First-principles data

## AuPS2 (Cm), +2.4% uniaxial strain along [001], other dimensions held
r2SCAN+D3(BJ) results
softest optical mode frequency at q = 0 (negative if unstable): 91.89 cm⁻¹

## Zn4S2SeTe (Amm2)
HSE06 results
softest optical mode frequency at q = 0 (negative if unstable): 51.46 cm⁻¹

## PtPd3Sc2 (R-3m), on the lattice of Sc2Co3Pt
SevenNet-l3i5 (machine-learned potential) results
softest optical mode frequency at q = 0 (negative if unstable): -85.97 cm⁻¹

## BiCa2SbO6 (R-3), on the lattice of Ba2BiSbO6
HSE06 results
softest optical mode frequency at q = 0 (negative if unstable): 58.67 cm⁻¹

## PtTe (R-3m), -1.6% biaxial strain in the (0001) plane
optB88-vdW results
softest optical mode frequency at q = 0 (negative if unstable): 86.02 cm⁻¹

## ZnLa2Ca (P4/mmm), +0.8% biaxial strain in the (100) plane
PET-OMat-S (machine-learned potential) results
softest optical mode frequency at q = 0 (negative if unstable): 71.10 cm⁻¹

## ZnZr3 (Pmmm)
PET-OMat-S (machine-learned potential) results
softest optical mode frequency at q = 0 (negative if unstable): 108.0 cm⁻¹

## MgCd5SSe5 (R3)
PBEsol results
softest optical mode frequency at q = 0 (negative if unstable): 35.24 cm⁻¹

## Zn2Cd2SeTe3 (P-4m2)
HSE06 results
softest optical mode frequency at q = 0 (negative if unstable): 34.02 cm⁻¹

## SnHf2S2Se4 (P3m1)
r2SCAN+D3(BJ) results
softest optical mode frequency at q = 0 (negative if unstable): 17.40 cm⁻¹

## tetragonal Pt2Si, +5.4% shear strain between [110] and [001]
optB88-vdW results
softest optical mode frequency at q = 0 (negative if unstable): 118.4 cm⁻¹

## Zn2CsRbP2 (P-3m1)
r2SCAN results
softest optical mode frequency at q = 0 (negative if unstable): 47.85 cm⁻¹

## Zr2SiAsTe2 (P-4m2), +2.25% biaxial strain in the (001) plane
HSE06+D3(BJ) results
remark: doubtful: it relaxed to a cell whose proportions differ from the given one's by over 8%
softest optical mode frequency at q = 0 (negative if unstable): 107.6 cm⁻¹

## Al2Cs2Sb2S (C2/m)
r2SCAN results
softest optical mode frequency at q = 0 (negative if unstable): 47.14 cm⁻¹
average ε∞: 6.252
static refractive index n(0) averaged over directions: 2.500

## GaAl2InAs2Sb2 (Pm), +1.5% biaxial strain in the (010) plane
PBEsol results
softest optical mode frequency at q = 0 (negative if unstable): 40.45 cm⁻¹

## HfSn2O6 (P-31m), +2.4% uniaxial strain along [0001], other dimensions held
PBEsol results
softest optical mode frequency at q = 0 (negative if unstable): 101.7 cm⁻¹
average ε∞: 4.711
static refractive index n(0) averaged over directions: 2.171

## KAuP2 (Cm)
MACE-MPA-0 (machine-learned potential) results
softest optical mode frequency at q = 0 (negative if unstable): 66.41 cm⁻¹

## SnGa2ZnN4 (I-42m)
r2SCAN results
softest optical mode frequency at q = 0 (negative if unstable): 165.3 cm⁻¹

## CoSi (Immm), +3.38% shear strain between [010] and [001]
GFN1-xTB (tight binding) results
softest optical mode frequency at q = 0 (negative if unstable): 137.6 cm⁻¹

## TaGaO4 (F-43m), on the lattice of GaVO4
PBEsol results
softest optical mode frequency at q = 0 (negative if unstable): -211.3 cm⁻¹
average ε∞: 2.337
static refractive index n(0) averaged over directions: 1.529
linear birefringence (e-ray index minus o-ray index): 0.000

## RuTi3 (Immm)
PBEsol results
softest optical mode frequency at q = 0 (negative if unstable): 171.8 cm⁻¹
λep: 0.676
mean free path of electrons at room temperature: 3.281 nm

## CoGe (Pnma), -3% biaxial strain in the (010) plane, other dimensions held
PET-OMAD-S (machine-learned potential) results
softest optical mode frequency at q = 0 (negative if unstable): 114.4 cm⁻¹

## YCo4Ga (F-43m), -3% uniaxial strain along [001], other dimensions held
HSE06 results
softest optical mode frequency at q = 0 (negative if unstable): 104.9 cm⁻¹

## SnGe5Pb2 (Cmm2)
r2SCAN results
softest optical mode frequency at q = 0 (negative if unstable): 32.43 cm⁻¹